Simulation summary

Q: What does r²SCAN give for one additional F atom incorporated in an amorphous Ru70Ta30 matrix (in one cell, at the most stable site, with nearby atoms Ta 2.22, Ta 2.28, Ta 2.29, Ta 2.29, Ru 2.41 Å away) (remark: a most stable site has a host atom moved to another place, and a lower one may have been missed; a learned potential made the glass)?
A: The vibrational frequency of F in the fixed host (lowest of three modes) is 246 cm⁻¹, the vibrational frequency of F in the fixed host (middle of three modes) is 283 cm⁻¹ and the vibrational frequency of F in the fixed host (highest of three modes) is 348 cm⁻¹.

Task: estimate the rev-vdW-DF2 result for F occupying an interstitial site under the Si-terminated (10-11) surface of hex-MoSi2 (areal fluorine concentration 1.4 nm⁻², lowest-energy configuration with the atom in the first 2.15 Å below the surface).
Answer: vibrational frequency of F in the fixed host (lowest of three modes) 206 cm⁻¹, vibrational frequency of F in the fixed host (middle of three modes) 307 cm⁻¹ and vibrational frequency of F in the fixed host (highest of three modes) 456 cm⁻¹

Task: estimate the rev-vdW-DF2 result for subsurface interstitial F under the Ni-terminated δ-Ni2Si(100) surface (axes b < a < c, 1.9 F atoms/nm², most stable site 2.15 to 4.3 Å deep) (remark: metastable, as a structure with a displaced host atom lies lower).
Answer: vibrational frequency of F in the fixed host (lowest of three modes) 217 cm⁻¹, vibrational frequency of F in the fixed host (middle of three modes) 300 cm⁻¹ and vibrational frequency of F in the fixed host (highest of three modes) 425 cm⁻¹

Q: What does r²SCAN give for an extra F atom in amorphous Hf41Si11N48 (in one cell, at the most stable site, with nearby atoms Hf 2.08, Hf 2.17, N 2.58 Å away) (remark: a learned potential made the glass)?
A: The vibrational frequency of F in the fixed host (lowest of three modes) is 145 cm⁻¹, the vibrational frequency of F in the fixed host (middle of three modes) is 308 cm⁻¹ and the vibrational frequency of F in the fixed host (highest of three modes) is 428 cm⁻¹.